dissociation of adsorbed NH2NH into adsorbed NHNH and H on F-precovered Ru(0001) (9.8 F atoms per nm²), cell cross-section 1.02 nm^2
functional: harmonic transition-state theory on RPBE//rev-vdW-DF2
log10 of the rate constant of the forward reaction in s⁻¹ at 200 °C: -4.8
log10 of the rate constant of the forward reaction in s⁻¹ at 300 °C: -1.5
log10 of the rate constant of the forward reaction in s⁻¹ at 400 °C: 0.8
lg(k_rev/s⁻¹) at 300 °C, site-normalised, unit coverages: 6.1

NH2NH(ads) → NHNH(ads) + H(ads) on the Mo(110) surface
functional: harmonic transition-state theory on r2SCAN+rVV10//rev-vdW-DF2
remark: the same calculation in rev-vdW-DF2 missed its lab check on barriers
log10 of the rate constant of the forward reaction in s⁻¹ at 200 °C: 4.7
log10 of the rate constant of the forward reaction in s⁻¹ at 300 °C: 6.3
log10 of the rate constant of the forward reaction in s⁻¹ at 400 °C: 7.4
lg(k_rev/s⁻¹) at 300 °C, site-normalised, unit coverages: -3.1